First-principles data

compound	case	method	isotropic ¹¹B hyperfine coupling a [MHz]	axial ¹¹B hyperfine coupling b (A∥ = a + 2b) [MHz]	quadrupole coupling eQVzz/h of ¹¹B [MHz]	net spin on the atom (in its Voronoi cell) [electrons]
h-BN	B$_{N}$-B$_{N}$ complex, at the measured lattice, charge -1, spin 1/2, about Cs symmetry, nucleus: B with 2 N at 1.47 to 1.51 Å and 1 B at 1.69 Å, 1.69 Å from the atom with the most spin, mean of 2 alike	DD-PBE0 on HSE06 geometries	27.2	8.59	3.28	0.125